Formula  Space group  Theory  Result
Hf2ZrSnO8  Cm  PBE  mean bond length at the Zr site for 6-fold coordination 2.108 Å; mean bond length at the Sn site for 6-fold coordination 2.094 Å
TiZr2SiO8  C2/m  PBE  mean bond length at the Zr site for 6-fold coordination 2.095 Å